hexagonal ZnS / GGA-PBEsol / E$_{form}$: -0.82 eV/atom; vs experiment: ZnS (zinc blende, F-43m): formation enthalpy -203 kJ/mol (298 K)
trigonal AlNbCP (space group P3m1) / vdW-DF-C09 (remark: doubtful: it includes the strain energy of another functional's geometry) / E$_{form}$: -0.09 eV/atom
trigonal Hf$_{2}$ZrC$_{3}$ (space group P$\bar{3}$m1) / GGA-PBE / E$_{form}$: -0.98 eV/atom
cubic VRuSi (space group F$\bar{4}$3m) / LDA / E$_{form}$: -0.25 eV/atom